Crystal, Symmetry, Case, Method, Result
iron boride Fe3B, "Pnma, #62", "ε_[001] = +0.5%, uniaxial", GGA-PBEsol, calculated electronic band gap 0.0 eV
Hf-Ta-Fe compound Hf3TaFe4, "P4/mmm, #123", -, GGA-PBEsol, atomic volume 15 Å³ per atom